| Formula | System | Theory | Remark | Result |
|---|---|---|---|---|
| GaAs (F-43m) at 6.25% Cd occupancy of the Ga site (1.4×10²¹ Cd atoms per cm³) | periodic charge-neutral doping, pristine r2SCAN lattice constants, SOC not included | TASK on r2SCAN geometries | not checked against measurements | Fermi level position below the valence band maximum 0.318 eV; distance of the Fermi level below the bottom of the conduction band 1.808 eV |
| bulk InAs (F-43m) in which 1.56% of the arsenic sites are occupied by silicon (impurity density 2.8×10²⁰ cm⁻³) | periodic dopant array, charge state q = 0, cell fixed to the undoped r2SCAN+rVV10 lattice, no SOC | TASK on r2SCAN geometries | not checked against measurements | E_V − E_F (undoped host with the same number of holes in jellium) 0.119 eV |